DFT results

According to HLE16, K$_{2}$Li$_{2}$ZrTe$_{4}$ in C222 has a computed widest gap near the Fermi level of 1.787 eV and a computed gap between filled and empty levels of 1.787 eV.
According to HSE03, ZrO$_{2}$ (zirconium(IV) oxide) in P4$_{2}$/nmc has a computed widest gap near the Fermi level of 5.474 eV and a computed gap between filled and empty levels of 5.474 eV. In experiments on it, the band gap is 5.8 eV (tetragonal).
According to HSE06, a Co$_\text{In}$ center in InP (indium monophosphide) (1 in 16) (remark: doubtful) has a computed widest gap near the Fermi level of 1.244 eV and a net spin moment of the cell of 2 μB. Experimentally, undoped InP (F-43m) has a band gap of 1.35 eV (300 K).
According to r2SCAN, a neutral V$_\text{Se}$ center in Zn$_{2}$SnSe$_{4}$ in P$\bar{4}$2m (28-atom cell) has a computed widest gap near the Fermi level of 1.183 eV and a computed gap between filled and empty levels of 1.183 eV.